DFT results

isolated slab with 8 metal-atom layers built from bulk ferroelectric Pca21 HfO2 in the (101) orientation, polarization along c, HF adsorbed on both sides, 3 per side per 36 Å² surface cell | LDA on r2SCAN+rVV10 geometries (remark: not checked against measurements; it may have no barrier to the lower form; sensitive to the arrangement of H; only metastable) | electron potential energy in vacuum outside the positive polar surface minus that outside the negative one: -1.94 eV
isolated slab with 8 metal-atom layers built from bulk ferroelectric Pca21 ZrO2 in the (011) orientation, polarization along c, fluorine substituted for oxygen 2:1 on both surfaces, 2 O replaced per surface per 38 Å² cell | r2SCAN on r2SCAN+rVV10 geometries (remark: not checked against measurements; it may have no barrier to the lower form; only metastable) | electron potential energy in vacuum outside the positive polar surface minus that outside the negative one: -1.45 eV
isolated slab with 8 metal-atom layers built from bulk ferroelectric Pca21 Hf0.5Zr0.5O2 in the (101) orientation, polar axis along c, alternating Hf/Zr layers, 3 OH⁻ added to the positive face and 3 H⁺ to the negative face per 1×2 cell (74 Å²) | r2SCAN on r2SCAN+rVV10 geometries (remark: not checked against measurements; sensitive to the arrangement of H) | electron potential energy in vacuum outside the positive polar surface minus that outside the negative one: 1.02 eV